Compound  System  Method  Remark  Result
amorphous InGaZnO_x (In/Ga/Zn molar ratio 2/3/1)  Ga atom (bonded to 4 O at 1.83 to 1.93 Å), quenched sample no. 1, free of defects  LAK on r2SCAN geometries  such values missed their lab check; a learned potential made the glass  quadrupole coupling C_Q of ⁷¹Ga 19.3 MHz
amorphous InGaZnO_x (In/Ga/Zn molar ratio 1/4/1)  Ga atom (bonded to 4 O at 1.80 to 1.90 Å), quenched sample no. 1, free of defects  r2SCAN  such values missed their lab check; a learned potential made the glass  quadrupole coupling C_Q of ⁷¹Ga 22.6 MHz; field-gradient asymmetry η 0.17
amorphous InGaZnO4 of low density (4.75 g/cm³)  Ga atom (neighbours O at 1.82, 1.88 and 1.91 Å; H at 1.55 Å; nearest metal Zn at 2.96 Å; 1.55 Å from the defect) at an O vacancy holding one H (charge -1; as H on metal; the missing O was bonded to 2 In and 1 Ga; nearest metals Ga at 1.7 Å, In at 2.6 Å, Ga at 3.2 Å, Zn at 3.3 Å and In at 3.5 Å)  r2SCAN  such values missed their lab check; a learned potential made the glass; it may ionize in a larger cell; metals trap two of the electrons, and in HSE06 such forms are almost never as stable as charge +1  quadrupole coupling C_Q of ⁷¹Ga -27.1 MHz; field-gradient asymmetry η 0.10
amorphous InGaZnO_x (In/Ga/Zn molar ratio 1/3/2)  Ga atom (bonded to 5 O; 3.54 Å from the defect) at interstitial H (charge -1; as H on metal; nearest metals Zn at 1.6 Å, Ga at 1.8 Å, Zn at 2.8 Å, Zn at 2.9 Å and Ga at 2.9 Å)  HSE06 on r2SCAN geometries  such values missed their lab check; a learned potential made the glass; usually not the lowest form at this charge; the sign means little, as η is near 1  quadrupole coupling C_Q of ⁷¹Ga -21.3 MHz
amorphous Ga₂O₃  Ga atom (bonded to 6 O; to 5 O without the defect; 3.50 Å from the defect) at interstitial H (charge -1; as a hydroxyl; nearest metals Ga at 2.4 Å, Ga at 2.4 Å, Ga at 2.8 Å, Ga at 3.2 Å and Ga at 3.4 Å)  HSE06 on r2SCAN geometries  such values missed their lab check; a learned potential made the glass; metals trap two of the electrons, and in HSE06 such forms are almost never as stable as charge +1; includes a lasting rearrangement of the glass  quadrupole coupling C_Q of ⁷¹Ga 17.4 MHz
a-InGaO (In:Ga = 1:1)  Ga atom (bonded to 4 O; 3.02 Å from the defect) at interstitial H (charge -1; as H on metal; nearest metals Ga at 1.6 Å, In at 1.9 Å, Ga at 2.7 Å, In at 2.9 Å and Ga at 3.0 Å)  r2SCAN  such values missed their lab check; a learned potential made the glass; usually not the lowest form at this charge  quadrupole coupling C_Q of ⁷¹Ga -20.8 MHz; field-gradient asymmetry η 0.67
amorphous In-Ga-Zn oxide (In:Ga:Zn = 2:2:1)  Ga atom (bonded to 5 O; 3.50 Å from the defect) at interstitial H (charge -1; as H on metal; nearest metals In at 1.9 Å, In at 2.0 Å, Zn at 2.5 Å, Ga at 2.7 Å and Zn at 3.1 Å)  r2SCAN  such values missed their lab check; a learned potential made the glass; usually not the lowest form at this charge; includes a lasting rearrangement of the glass; the sign means little, as η is near 1  quadrupole coupling C_Q of ⁷¹Ga 13.2 MHz; field-gradient asymmetry η 0.95
amorphous In-Ga oxide (In:Ga = 1:2)  Ga atom (bonded to 4 O at 1.83 to 1.96 Å) (the lower in coupling of 2 such), defect-free, quenched sample 2  HSE06 on r2SCAN geometries  such values missed their lab check; a learned potential made the glass  quadrupole coupling C_Q of ⁷¹Ga 21.1 MHz